DFT (PBEsol) gives Y6PdBi2 in P31m a density of states within about 0.4 eV of the Fermi energy of 1.232 states/eV per atom.